DFT results

Within HSE, monoclinic Tl₂ErYSe₄ (P2/m, monoclinic) (remark: 4f levels left out) is found to have a calculated least direct gap of 1.85 eV, a calculated band gap with spin-orbit coupling of 1.53 eV and a calculated least direct gap with spin-orbit coupling of 1.80 eV.
monoclinic SrFe₃O(PO₄)₃ (P2₁/m, monoclinic) was studied in HSE, where its calculated least direct gap equals 3.43 eV.